[DFT (PBE)] orthorhombic TiPtCuAl3(010) surface in Amm2, No. 38, d_slab = 3.7 Å: electronic DOS in a window of about ±0.2 eV centered on the Fermi energy = 0.718 states/eV per atom
[DFT (PBEsol)] TiAl2, (010) film, about 12 Å thick, with Ni for the outermost Al: electronic DOS in a window of about ±0.2 eV centered on the Fermi energy = 0.774 states/eV per atom
[DFT (PBE)] MoGeSi in P21/m, (010) surface, 5.1 Å film: electronic DOS in a window of about ±0.2 eV centered on the Fermi energy = 0.593 states/eV per atom
[DFT-LDA] tetragonal CaMnSi(100) surface in P4/nmm, No. 129, d_slab = 9.8 Å: electronic DOS in a window of about ±0.2 eV centered on the Fermi energy = 0.832 states/eV per atom, spin polarization P close to the Fermi level = -5.76 %, largest single-site spin moment (m_max) = 2.241 Bohr magnetons
[RPBE] CdSe in Fm-3m, (110) surface, 12.0 Å film: electronic DOS in a window of about ±0.2 eV centered on the Fermi energy = 0.109 states/eV per atom
[DFT (PBEsol)] alpha-Ga(100) surface, d_slab = 9.1 Å (remark: doubtful): electronic DOS in a window of about ±0.2 eV centered on the Fermi energy = 0.396 states/eV per atom
[revPBE] trigonal CuInO2(11-20) surface in P3m1, No. 156, d_slab = 8.6 Å: electronic DOS in a window of about ±0.2 eV centered on the Fermi energy = 0.637 states/eV per atom
[DFT (PBEsol)] Al, slab cut parallel to the (111) plane, thickness t ≈ 9 Å: electronic DOS in a window of about ±0.2 eV centered on the Fermi energy = 0.459 states/eV per atom
[DFT-LDA] tetragonal RuCoAl2(110) surface in P4/mmm, No. 123, d_slab = 4.1 Å: electronic DOS in a window of about ±0.2 eV centered on the Fermi energy = 1.411 states/eV per atom, spin polarization P close to the Fermi level = -40.39 %, largest single-site spin moment (m_max) = 0.755 Bohr magnetons
[DFT (PBEsol)] beta-tin Si(001) surface, d_slab = 10.6 Å (remark: doubtful): electronic DOS in a window of about ±0.2 eV centered on the Fermi energy = 0.339 states/eV per atom
[DFT (PBEsol)] orthorhombic TiPtSi2 in Pmn21, No. 31: electronic DOS in a window of about ±0.2 eV centered on the Fermi energy = 0.428 states/eV per atom
[r2SCAN meta-GGA] trigonal BaGa4Sn in P3m1, No. 156: electronic DOS in a window of about ±0.2 eV centered on the Fermi energy = 0.367 states/eV per atom
[DFT-LDA] CaF2-type NiSi2(111) surface, d_slab = 15.7 Å: electronic DOS in a window of about ±0.2 eV centered on the Fermi energy = 0.332 states/eV per atom
[DFT (PBEsol)] CrB2, (11-20) film, about 7 Å thick: electronic DOS in a window of about ±0.2 eV centered on the Fermi energy = 0.607 states/eV per atom, spin polarization P close to the Fermi level = -9.39 %, largest single-site spin moment (m_max) = 0.625 Bohr magnetons
[DFT (PBEsol)] L12 TiPd3 in Pm-3m, (111) surface, 6.7 Å film: electronic DOS in a window of about ±0.2 eV centered on the Fermi energy = 0.482 states/eV per atom
[DFT (PBEsol)] Ca2CuO3, (001) film, about 12 Å thick, with Mg for the outermost Ca (remark: doubtful): electronic DOS in a window of about ±0.2 eV centered on the Fermi energy = 0.110 states/eV per atom
[revPBE] rock-salt YSb in Fm-3m, (001) surface, 12.2 Å film: electronic DOS in a window of about ±0.2 eV centered on the Fermi energy = 0.137 states/eV per atom
[optB88-vdW] WC-type MoP(11-20) surface, d_slab = 6.4 Å: electronic DOS in a window of about ±0.2 eV centered on the Fermi energy = 0.738 states/eV per atom
[DFT (PBE)] monoclinic Hf2CN(010) surface in C2/m, No. 12, d_slab = 4.9 Å (remark: doubtful): electronic DOS in a window of about ±0.2 eV centered on the Fermi energy = 0.467 states/eV per atom
[DFT (PBEsol)] rock-salt YAs in Fm-3m, (001) surface, 8.7 Å film: electronic DOS in a window of about ±0.2 eV centered on the Fermi energy = 0.093 states/eV per atom
[DFT (PBEsol)] rhombohedral CSi3(11-20) surface in R3m, No. 160, d_slab = 10.0 Å: electronic DOS in a window of about ±0.2 eV centered on the Fermi energy = 0.311 states/eV per atom
[DFT (PBE)] trigonal HfSeTe in P3m1, No. 156, 2D form, layer count 1: electronic DOS in a window of about ±0.2 eV centered on the Fermi energy = 0.224 states/eV per atom
[DFT-LDA] cubic Fe(111) surface in Fm-3m, No. 225, d_slab = 3.9 Å (remark: doubtful): electronic DOS in a window of about ±0.2 eV centered on the Fermi energy = 1.967 states/eV per atom
[DFT (PBEsol)] AuAg3, (0001) film, about 9 Å thick (remark: doubtful): electronic DOS in a window of about ±0.2 eV centered on the Fermi energy = 0.195 states/eV per atom